DFT results

compound	space group	functional	remark	bulk modulus B_0 [GPa]	observed
BaFe2HfO6	R3	SevenNet-l3i5 (machine-learned potential)	-	109	-
CsKNO8Br	I-4m2, tetragonal	SevenNet-0 (machine-learned potential)	-	18	-
ZrMoS4	P-6m2, hexagonal	GFN1-xTB (tight binding)	doubtful: it relaxed to a cell whose proportions differ from the given one's by over 8%	53	-
GaSc2AlN4	P2/m, monoclinic	DFT (PBE)	-	210	-
Mn3Co4	R-3m	PET-OMat-S (machine-learned potential)	-	186	-
BNT	P4mm, tetragonal	r2SCAN meta-GGA	-	74	-
Ge3SSeTe	P3m1, trigonal	r2SCAN meta-GGA	-	34	-
rock-salt gallium monoarsenide	-	GFN1-xTB (tight binding)	-	68	GaAs (phase not stated): bulk modulus = 75.5 GPa (298 K, cubic, from single-crystal elastic constants)